Simulation summary

We ran r²SCAN on CdF6InMo (P312) and found that its hole mass (harmonic mean over directions) is 2.799 m_e and its largest spin moment on one atom is 1.992 μB.

We ran HSE06 on Ag2BaCl8 (I422) (remark: doubtful) and found that its hole mass (harmonic mean over directions) is 2.461 m_e.

When CsRb5OTe2 (Cm) is calculated with r2SCAN+D3(BJ)-ATM (remark: doubtful), the hole mass (harmonic mean over directions) is 5.442 m_e.

When Cs2HRbTe (P4/mmm) is calculated with mBJ, the hole mass (harmonic mean over directions) is 0.919 m_e.